DFT results

Crystal & Method & Remark & Activation energy in the easiest direction minus the bulk value [eV] & Minimum Q$_{gb}$ plus segregation energy, relative to lattice diffusion [eV] \\
\hline
Mg transport along the Σ9 (221) symmetric [1$\bar{1}$0]-tilt grain boundary in face-centered cubic Cu & DFT (PBEsol) & the same calculation in r2SCAN missed its lab check; may depend on the cell's width & -1.00 & -1.36 \\